Calculated properties

Mn3Co3Ni2 in Immm by GGA-PBEsol → mean atomic volume 10.9 Å³/atom
RbY2TlSe4 in P-6m2, No. 187, -1% biaxial strain in the (11-20) plane by r²SCAN (remark: doubtful) → electron effective mass m* 0.72 m_e